1. Hf2Ti5N7 (C2/m), C2/m order with 43% unlike pairs: DFT-PBEsol mean density of states in a window of roughly ±0.4 eV centred on E_F 0.383 states/eV per atom, energy difference ΔE with respect to the C2/m arrangement having 52% dissimilar-atom pairs -5.820 meV/atom
2. MnOF (Pnma), -0.5% biaxial strain in the (100) plane: rev-vdW-DF2 mean density of states in a window of roughly ±0.4 eV centred on E_F 0.213 states/eV per atom, near-E_F spin polarization 98.66 %, largest atomic spin magnetic moment 3.699 Bohr magnetons, strain energy 0.605 meV/atom, average of the two in-plane principal stresses (tension taken as positive) -1.338 GPa
3. KRu4O8 (I4/m), +1% uniaxial strain along [001]: SCAN mean density of states in a window of roughly ±0.4 eV centred on E_F 0.556 states/eV per atom
4. NbPI (P-6m2): optB88-vdW mean density of states in a window of roughly ±0.4 eV centred on E_F 0.587 states/eV per atom